Calculated properties

Calculations on the etch step (*O)TiF3 + H2O(g) → *OH + TiF3(OH)(g) (H2O breaking the last Ti-O back bond; once the site has reacted with 2 HF; Ti in place of the reacting Si atom; the site also has a dative bond to *OH) on (101) surface of α-cristobalite SiO<sub>2</sub> with a single-silanol density of 4.9 nm⁻² (1.63 nm² cell) with rev-vdW-DF2//r2SCAN+rVV10 (remark: not checked against measurements) yield an adsorption energy of the pre-reaction complex (negative if exothermic) of -0.54 eV, a reaction energy ΔE<sub>r</sub> (free reactants → free products) of 0.62 eV, a reaction energy ΔE at the most favourable site found (isolated reactants to isolated products) of 0.54 eV, an energy of the adsorbed products relative to the separated reactants of -0.35 eV and a desorption energy E<sub>des</sub> of the volatile product of 0.97 eV.

With RPBE//rev-vdW-DF2, we obtain for Mo(CH2CHCH2)Cp(CO)2 adsorbed on Mo(111) (remark: the same calculation in rev-vdW-DF2 missed its lab check on binding energies; some starts fell apart, so it may be short-lived) a harmonic-oscillator adsorption free energy at 10 Pa, 200 °C of -0.57 eV, a harmonic-oscillator adsorption free energy at 10 Pa, 300 °C of -0.22 eV and a harmonic-oscillator adsorption free energy at 10 Pa, 400 °C of 0.11 eV.

With rev-vdW-DF2, we obtain for Ti(N(CH3)2)2Cl2 adsorbed on Al-terminated γ-TiAl(110) precovered with 3.7 N(CH3)2 per nm² (1.37 nm² cell) (remark: a rough estimate, and no saddle) an E<sub>pen</sub> through the adlayer (relative to the gas phase) of 0.74 eV.

With DFT-r2SCAN, we obtain for substitutional Tl on the Si site at a perfect 60° dislocation in silicon (Fd-3m) (Burgers vector 1/2⟨110⟩, line along ⟨110⟩, glide plane (111), core structure: glide set, with a 5/7 ring and its core atoms paired along the line, one defect per 15.4 Å of line) a nearest-neighbor distance of Tl in bulk, q = -1 of 2.53 Å and a Lowdin charge of Tl, bulk defect in charge state -1 of -0.22 e.

Calculations on the elementary step RhCl(CO)<sub>2</sub>* + Zn* → Rh(CO)<sub>2</sub>* + ZnCl* on Rh(111) with harmonic transition-state theory on rev-vdW-DF2 (remark: this method missed its lab check on barriers; a ligand is bound by another atom than usual; close to its periodic image, so may depend on the cell's size; a lower path, on which other bonds change too, may exist) yield a log10(k<sub>rev</sub>/s⁻¹) at 300 °C, per site at unit coverages of 8.8.

With LAK on r2SCAN geometries, we obtain for an O atom (bonded to 2 In and 1 Ga; 2.60 Å from the defect) at interstitial H (charge -1; as H on metal; nearest metals In at 1.8 Å, In at 2.1 Å, In at 3.1 Å, Ga at 3.3 Å and Ga at 3.3 Å) in amorphous indium-gallium oxide (1:1 In:Ga) (remark: such values missed their lab check; a learned potential made the glass; usually not the lowest form at this charge; includes a lasting rearrangement of the glass) an oxygen-17 quadrupolar coupling C_Q of 4.55 MHz.

With HSE06 on r2SCAN geometries, we obtain for an O atom (bonded to 1 In and 2 Ga; 3.21 Å from the defect) at interstitial H (charge -1; as a hydroxyl; nearest metals Ga at 2.5 Å, In at 2.7 Å, Ga at 2.9 Å, In at 2.9 Å and Ga at 3.1 Å) in amorphous indium gallium zinc oxide with an atomic ratio of In:Ga:Zn = 2:3:1 (remark: such values missed their lab check; a learned potential made the glass; metals trap two of the electrons, and in HSE06 such forms are almost never as stable as charge +1) an oxygen-17 quadrupolar coupling C_Q of 4.75 MHz.

Calculations on the gas-phase dissociation Nb(O)H(OiPr)2 → NbH(OiPr)2 + O with r2SCAN-D4//ωB97X-D3(BJ) (remark: not checked against measurements) yield a BDE at 0 K of 7.77 eV.

With DD-PBE0 on HSE06 geometries, we obtain for Be on Hf's site in monoclinic HfO2 (P21/c) (charge -1, spin 1/2, about C1 symmetry, nucleus: Hf with 7 O at 2.02 to 2.25 Å, 4.23 Å from the atom with the most spin) (remark: this charge is never the stable one) an atomic spin population (Voronoi partitioning) of 0.009 electrons.

With DFT-HSE06, we obtain for C incorporated on the Al sublattice complexed with Zr incorporated on the Al sublattice in alpha-alumina (R-3c) (charge -1, spin 1/2, about C1 symmetry, nucleus: O with 3 Al at 1.78 to 1.92 Å and 1 Zr at 2.82 Å, 2.7 Å from the atom with the most spin) (remark: this charge is never the stable one) a Fermi contact hyperfine coupling a<sub>iso</sub> of ¹⁷O of -3.96 MHz, an anisotropic ¹⁷O hyperfine coupling constant b (A∥ = a + 2b) of -1.58 MHz, a ¹⁷O C<sub>Q</sub> of 2.55 MHz, an electric field gradient asymmetry parameter of 0.60, an atomic spin population (Voronoi partitioning) of 0.008 electrons and a N<sub>s</sub>↑ − N<sub>s</sub>↓ in the atom's PAW sphere of 0.001 electrons.

With r2SCAN on HSE06 geometries, we obtain for Pd incorporated on the Zr sublattice in monoclinic zirconia (P2<sub>1</sub>/c) (charge +2, spin 1, about C1 symmetry, nucleus: O with 3 Zr at 2.03 to 2.22 Å, 2.72 Å from the atom with the most spin) (remark: a lower, rearranged state exists) a ¹⁷O C<sub>Q</sub> of -1.62 MHz and an atomic spin population (Voronoi partitioning) of 0.081 electrons.

With PBE0-D3(BJ)//ωB97X-D3(BJ), we obtain for the gas-phase dissociative ionization of Co(CO)<sub>2</sub>(NO)(thf) forming the Co(CO)<sub>2</sub>(NO)⁺ ion and neutral tetrahydrofuran plus 2 e⁻ (thf: tetrahydrofuran) (remark: not checked against measurements) a 0 K thermochemical limit for the reaction of 8.30 eV.